Ni2Ge in Pnma, (100) surface, 7.7 Å film; MACE-MPA-0 (machine-learned potential); surface energy: 1.31 J/m²
tetragonal Zr2CN in P4/mmm, (110) face, 9.2 Å film; DFT (r2SCAN); surface energy: 1.56 J/m²
monoclinic Ni3Te2 in P21/m, (010) face, 5.7 Å film; DFT-PBE; surface energy: 0.70 J/m²
monoclinic PtPdSi in C2/m, (100) face, 9.8 Å film; SevenNet-l3i5 (machine-learned potential) (remark: doubtful); surface energy: 1.16 J/m²
B3 ZnO, (110) face, 9.7 Å film; MACE-MPA-0 (machine-learned potential); surface energy: 0.94 J/m²
tetragonal BaCdPF in P4/nmm, (100) face, 13.1 Å film; DFT-PBE; surface energy: 0.59 J/m²
brannerite CdV2O6, (010) face, 5.3 Å film; PET-OMat-S (machine-learned potential); surface energy: 0.55 J/m²
Cu in Fm-3m, (001) surface, 8.9 Å film; DFT-PBE (remark: doubtful: it includes the strain energy of another functional's geometry); surface energy: 1.45 J/m²; vs expt.: Cu (Fm-3m): mean surface energy = 1.78 J/m²
hexagonal Y2O3 in P-3m1, (0001) face, 5.9 Å film; PET-OMAD-S (machine-learned potential); surface energy: 0.86 J/m²; vs expt.: Y2O3 (cubic, Ia-3): mean surface energy = 1.66 J/m² (surface enthalpy)
alpha-Ti in P63/mmc, (0001) surface, 15.8 Å film; DFT-PBE (remark: doubtful: it includes the strain energy of another functional's geometry); surface energy: 2.01 J/m²; vs expt.: Ti (P63/mmc): mean surface energy = 1.7 J/m²
monoclinic YAl3N4 in C2/m, (100) face, 14.8 Å film; MACE-MPA-0 (machine-learned potential); surface energy: 1.73 J/m²
rock-salt NaBr in Fm-3m, (110) surface, 8.4 Å film; DFT-PBEsol; surface energy: 0.29 J/m²; vs expt.: NaBr (Fm-3m): surface energy = 0.178 J/m² ((001) face, extrapolated to 0 K, cleavage or contact angle)
ilmenite-type MgSnO3 in R-3, (11-20) face, 10.7 Å film; revPBE+D3(BJ) (remark: doubtful: it includes the strain energy of another functional's geometry); surface energy: 1.98 J/m²
L12 Pt3Mn in Pm-3m, (111) face, 4.5 Å film; WC (remark: doubtful: it includes the strain energy of another functional's geometry); surface energy: 1.97 J/m²
ilmenite CdSnO3 in R-3, (0001) surface, 5.0 Å film; DFT-PBE (remark: doubtful: it includes the strain energy of another functional's geometry); surface energy: 0.62 J/m²
rock-salt BaO, (001) face, 8.4 Å film; PW91 (remark: doubtful: it includes the strain energy of another functional's geometry); surface energy: 0.36 J/m²
orthorhombic Ir2Pd3 in Immm, (001) face, 6.8 Å film; PET-OMat-S (machine-learned potential); surface energy: 1.64 J/m²
δ′-NbN in P63/mmc, (10-10) face, 10.3 Å film; DFT (LDA) (remark: doubtful: it includes the strain energy of another functional's geometry); surface energy: 2.79 J/m²
rock-salt TiN in Fm-3m, (001) surface, 10.6 Å film; PET-MAD-S 1.6 (machine-learned potential); surface energy: 1.32 J/m²
orthorhombic TiSnO4 in Pmn21, (100) face, 4.6 Å film; DFT-PBEsol; surface energy: 1.99 J/m²
rhombohedral Y2Ni2BiSb in R3m, (11-20) face, 6.8 Å film; BLYP (remark: doubtful: it includes the strain energy of another functional's geometry); surface energy: 0.96 J/m²
L10 NiFe in P4/mmm, (110) surface, 7.0 Å film; DFT-PBEsol; surface energy: 2.80 J/m²
body-centered cubic Nb, (001) face, 11.6 Å film; optB86b-vdW (remark: doubtful: it includes the strain energy of another functional's geometry); surface energy: 2.69 J/m²; vs expt.: Nb (Im-3m): mean surface energy = 2.1 J/m² (high temperature, near melting point)
trigonal ordered Ga0.5Al0.5Sb in P3m1, (11-20) face, 6.5 Å film; DFT-PBEsol; surface energy: 0.56 J/m²